Calculations on the gas-phase dissociative electron attachment e⁻ + Mo(acac) → Mo + acac⁻ (acac: acetylacetonato) with CCSD(T)//ωB97X-D3(BJ) (remark: not checked against measurements; a ground state's spin is unsure) yield a thermochemical threshold energy at 0 K of 0.39 eV.
Calculations on the gas-phase dissociative electron attachment e⁻ + Mg(NH2)(NHtBu) → Mg(NH2) + NHtBu⁻ with ωB97M-V//ωB97X-D3(BJ) (remark: not checked against measurements) yield a thermochemical threshold energy at 0 K of 2.67 eV.
Calculations on the gas-phase ion-pair formation e⁻ + Si(NMe2)3(OH) → Si(NMe2)2(OH)⁻ + NMe2⁺ (rearranged) + e⁻ with PBE0-D3(BJ)//ωB97X-D3(BJ) (remark: not checked against measurements) yield a thermochemical threshold energy at 0 K of 8.97 eV.
Calculations on the gas-phase dissociative ionization e⁻ + Si(OMe)3(Me-amd) → Si(OMe)2(Me-amd) + OCH3⁺ (rearranged) + 2 e⁻ (Me-amd: N,N'-dimethylacetamidinato) with ωB97M-V//ωB97X-D3(BJ) (remark: not checked against measurements) yield a thermochemical threshold energy at 0 K of 11.89 eV.
With r²SCAN-D4//ωB97X-D3(BJ), we obtain for the gas-phase dissociative electron attachment e⁻ + PMe2(NEtMe) → PMe(NEtMe)⁻ + CH3 (remark: not checked against measurements) a thermochemical threshold energy at 0 K of 2.26 eV.
With CCSD(T)//ωB97X-D3(BJ), we obtain for the gas-phase dissociative electron attachment e⁻ + YCl2(NHtBu) → YCl(NHtBu) + Cl⁻ (remark: not checked against measurements) a thermochemical threshold energy at 0 K of 1.86 eV.
Calculations on the gas-phase dissociative ionization e⁻ + Pt(CO)3(CNMe) → Pt(CO)2(CNMe) + CO⁺ + 2 e⁻ (CNMe: methyl isocyanide) with r²SCAN-D4//ωB97X-D3(BJ) (remark: not checked against measurements) yield a thermochemical threshold energy at 0 K of 14.66 eV.
With r²SCAN-D4//ωB97X-D3(BJ), we obtain for the gas-phase dissociative electron attachment e⁻ + Hf(NMe2)3(SMe) → Hf(NMe2)3 + SMe⁻ (remark: not checked against measurements) a thermochemical threshold energy at 0 K of 2.27 eV.
With B2GP-PLYP-D3(BJ)//ωB97X-D3(BJ), we obtain for the gas-phase dissociative ionization e⁻ + CrO2(NMe2)2 → CrO(NMe2)2⁺ + O + 2 e⁻ (remark: not checked against measurements; the double hybrid and the other functionals disagree) a thermochemical threshold energy at 0 K of 14.42 eV.
Calculations on the gas-phase dissociative electron attachment e⁻ + Te(NH2)(NEt2) → Te(NEt2) + NH2⁻ with ωB97M-V//ωB97X-D3(BJ) (remark: not checked against measurements) yield a thermochemical threshold energy at 0 K of 1.52 eV.
With PBE0-D3(BJ)//ωB97X-D3(BJ), we obtain for the reaction Cr(C6H6)(CO)2(g) + e⁻ → Cr(CO)2⁻(g) + C6H6(g) (remark: not checked against measurements; a ground state's spin is unsure) a thermochemical threshold energy at 0 K of 1.18 eV.
With CCSD(T)//ωB97X-D3(BJ), we obtain for the gas-phase ion-pair formation e⁻ + PdCp(NH2) → PdCp⁺ + NH2⁻ + e⁻ (remark: not checked against measurements; some of this molecule's thresholds have a large triples correction) a thermochemical threshold energy at 0 K of 8.70 eV.
With ωB97M-V//ωB97X-D3(BJ), we obtain for the gas-phase ion-pair formation e⁻ + Hf(OMe)4(SMe2) → Hf(OMe)3(SMe2)⁺ + OCH3⁻ + e⁻ (remark: not checked against measurements) a thermochemical threshold energy at 0 K of 7.79 eV.
With CCSD(T)//ωB97X-D3(BJ), we obtain for the gas-phase dissociative ionization e⁻ + SbH2(OSiMe3) → SbH(OSiMe3)⁺ + H + 2 e⁻ (remark: not checked against measurements) a thermochemical threshold energy at 0 K of 10.22 eV.
Calculations on the gas-phase dissociative ionization e⁻ + Sc(SMe)3 → Sc(SMe)2 + SMe⁺ (rearranged) + 2 e⁻ with ωB97M-V//ωB97X-D3(BJ) (remark: not checked against measurements) yield a thermochemical threshold energy at 0 K of 11.57 eV.
Calculations on the gas-phase dissociative electron attachment e⁻ + BH(tBu)2 → B(tBu)2 + H⁻ with ωB97M-V//ωB97X-D3(BJ) (remark: not checked against measurements) yield a thermochemical threshold energy at 0 K of 3.68 eV.